thortveitite-type Mg2P2O7 | DFT-r2SCAN | calculated bandgap energy 6.3 eV
La2SiO4(CN2) in No. 14 | DFT-r2SCAN | calculated bandgap energy 4.3 eV
lutetium zirconium oxide Lu2ZrO5 in No. 63 | DFT-r2SCAN | calculated bandgap energy 4.5 eV
AlMoO(PO4)2 in P4/ncc | r2SCAN+U | calculated bandgap energy 3.1 eV